Calculated properties

tetragonal IrPt4 (No. 87); DFT-r2SCAN; ħω_p (intraband, unscreened): 5.77 eV; −Re(ε)/Im(ε) at a wavelength of 633 nm: 1.1; solar-weighted absorptance of an optically thick sample: 19 %; VLT (10 nm film): 14 %; spectral extent of optical hyperbolicity: 0.00 eV; interband ε2 averaged over 800–2500 nm: 104